Simulation summary

Compound & Space group & Case & Functional & Result \\
\hline
AuCa$_{2}$Pd & Fm$\bar{3}$m & (110) biaxial strain, ε = -0.5% & r²SCAN & N(E) within ~0.2 eV of E$_{F}$ 0.462 states/eV per atom; average Fermi velocity 7.014 10⁵ m/s; E$_{strained}$ − E$_{unstrained}$ 0.330 meV per atom; average of the two in-plane principal stresses (tension taken as positive) -0.474 GPa \\
In$_{4}$N$_{2}$PSb & P$\bar{4}$m2 & - & HSE06 & N(E) within ~0.2 eV of E$_{F}$ 0.199 states/eV per atom \\